iridium (Fm-3m), free-standing (110) slab, 1.09 nm thick,, 8 layers of atoms, upper face decorated with ordered nitrogen adatoms (9.5 nm⁻²), J ∥ [001], T = 300 K | RPBE on rescaled r2SCAN geometries (remark: not checked against measurements; for the clean film: a lower magnetic state may have been missed; for the clean film: functionals differ widely on its moments) | ballistic conductance relative to the clean film along the same crystal direction: 0.715
Rh (Fm-3m), free-standing 0.76 nm thick (100) film, 4 atomic layers, with 6.9 N atoms/nm² adsorbed in an ordered layer on the top face, 300 K, current along [001] | PBEsol on rescaled r2SCAN geometries (remark: not checked against measurements; for the clean film: functionals differ widely on its moments) | ballistic conductance relative to the clean film along the same crystal direction: 0.563